Computed values

Task: estimate the PET-OMat-S (machine-learned potential) result for ZrSnSe4 [I-4] (remark: doubtful: it relaxed to a cell whose proportions differ from the given one's by over 8%).
Answer: ΔEf -0.65 eV atom⁻¹

Task: estimate the PBEsol result for LaYCd6 [P4/nmm] (2 + 2 superlattice) (remark: doubtful: the k-mesh, or the interpolation on it, may be too coarse).
Answer: DOS within ~0.4 eV of EF 0.381 states/eV per atom